Task: estimate the DFT (LDA) result for InTlRb2Br4 [P2/m] (remark: doubtful: it includes the strain energy of another functional's geometry).
Answer: formation energy from the elements -1.4 eV/atom